DFT results

| Formula | Space group | Case | Theory | Result |
|---|---|---|---|---|
| ordered K0.5Na0.5GaTi2O6 | #11 | - | r2SCAN+rVV10 | density 3.92 g/cm^3; E_hull (compound itself excluded from the hull) 45 meV atom⁻¹ |
| KLi4Ti4Ga6 | #123 | non-spin-polarized | r2SCAN+rVV10 | density 3.94 g/cm^3; crystal binding energy relative to isolated atoms 3.38 eV/atom; electronic density of states at the Fermi level N(EF) 0.486 per eV per atom |
| Pb4Ho3ScO14 | #166 | - | r2SCAN meta-GGA | density 8.96 g/cm^3 |
| Mg35Mn4GeO40 | C2/m | - | r2SCAN+U | density 3.87 g/cm^3; E_hull (compound itself excluded from the hull) 40 meV atom⁻¹ |
| LuBi3O6 | #8 | - | r2SCAN+U | density 9.12 g/cm^3; E_hull (compound itself excluded from the hull) 49 meV atom⁻¹ |
| ScPt5Ga2 | #123 | - | r2SCAN meta-GGA | density 15.79 g/cm^3; E_hull (compound itself excluded from the hull) 55 meV atom⁻¹; crystal binding energy relative to isolated atoms 5.62 eV/atom; electronic density of states at the Fermi level N(EF) 0.48 per eV per atom |
| Nb3VO10 | Imm2 | - | r2SCAN meta-GGA | density 3.77 g/cm^3; E_hull (compound itself excluded from the hull) 56 meV atom⁻¹; crystal binding energy relative to isolated atoms 6.49 eV/atom |
| Ca2Sc2InO2 | #139 | - | r2SCAN meta-GGA | density 4.19 g/cm^3; E_hull (compound itself excluded from the hull) 171 meV atom⁻¹; crystal binding energy relative to isolated atoms 4.80 eV/atom; electronic density of states at the Fermi level N(EF) 0.35 per eV per atom |
| Cs2LiAlAs2 | #115 | - | r2SCAN+rVV10 | density 4.49 g/cm^3; E_hull (compound itself excluded from the hull) 66 meV atom⁻¹; crystal binding energy relative to isolated atoms 2.91 eV/atom |
| MgAl2GeP4 | #31 | - | r2SCAN meta-GGA | density 2.68 g/cm^3; E_hull (compound itself excluded from the hull) 10 meV atom⁻¹; crystal binding energy relative to isolated atoms 3.86 eV/atom |
| Y15CuTi15WO56 | #166 | - | r2SCAN meta-GGA | density 5.14 g/cm^3; E_hull (compound itself excluded from the hull) 17 meV atom⁻¹; crystal binding energy relative to isolated atoms 6.97 eV/atom |
| Hf6Pb3C4 | P-6m2 | - | r2SCAN meta-GGA | density 12.59 g/cm^3; E_hull (compound itself excluded from the hull) 32 meV atom⁻¹; crystal binding energy relative to isolated atoms 6.71 eV/atom; electronic density of states at the Fermi level N(EF) 0.40 per eV per atom |